First-principles data

## amorphous HfO2 with 6.7 OH per nm², reaction [C8H17O3P]H* + Hf(NMe2)4 → [C8H17O3P]Hf(NMe2)3* + HNMe2 (Hf(NMe2)4 = tetrakis(dimethylamido)hafnium) at a full inhibitor layer of octylphosphonic acid (bound by OctPO3H2 + OH* → PC8H17O3* + H* + H2O; 5.0 per nm²), less one molecule per cell,, 1.19 nm² cell
ωB97M-V//r²SCAN+rVV10 results
remark: not checked against measurements; from a constrained structure, not a true saddle; one patch of a glass that a learned potential made; the reference layer relaxed to a lower form
ETS relative to the separated reactants: 3.22 eV
reaction barrier from the adsorbed state: 4.05 eV